| Formula | Symmetry | Case | lab value | Method | Calculated energy band gap [eV] |
|---|---|---|---|---|---|
| InGeTe3 | P21/m | (010) surface, 8.5 Å film | - | hybrid DFT (HSE06) | 0.00 |
| MoCo3Ge4 | No. 146 | - | - | WC | 0.00 |
| Mg2ScZn | No. 99 | (110)-oriented surface, 8.9 Å thin film | - | DFT (PBEsol) | 0.00 |
| Ta6W5Mo | No. 71 | (010)-oriented surface, 13.6 Å thin film | - | HISS | 0.00 |
| BaTiO3 | No. 11 | - | BaTiO3 (P4mm): band gap = 3.3 eV (n-type) | r2SCAN+rVV10+SOC | 4.11 |
| ZnInAsSe | No. 160 | - | - | hybrid DFT (HSE06) | 1.00 |
| BaSr5O6 | No. 12 | (010)-oriented surface, 11.0 Å thin film | - | DFT (PBEsol) | 1.78 |
| Mg4ZnSn3 | P4/mmm | (110) surface, 4.5 Å film | - | hybrid DFT (HSE06) | 0.00 |
| quaternary Heusler MnRhCoSn | F-43m | (110) surface, 8.6 Å film | - | hybrid DFT (HSE06) | 0.00 |
| Nb2MoSi2 | No. 127 | - | - | DFT (PBEsol) | 0.00 |
| SrCaPtAu | F-43m | (110) surface, 7.6 Å film | - | TM | 0.00 |
| ordered YPt2In0.5Al0.5 | - | slab model of the (10-10) surface, t ≈ 8 Å, outermost Pt atoms replaced with Ag | - | MS0 | 0.00 |